Within r²SCAN+rVV10, LiScCrSe₃ (P6₃22) is found to have a largest local moment of 3.61 μ_B, a magnetization of 0.39 T, an unsigned degree of spin polarisation at EF of 74 % and a magnetic energy difference ΔE = E_other − EFM (lowest-energy other order) of 62 meV per magnetic atom.
K2MnCl5 (P4/mmm) was studied in r²SCAN+U+rVV10, where its largest local moment equals 3.75 μ_B, its magnetization equals 0.00 T and its magnetic energy difference ΔE = E_other − EFM (lowest-energy other order) equals -53 meV per magnetic atom.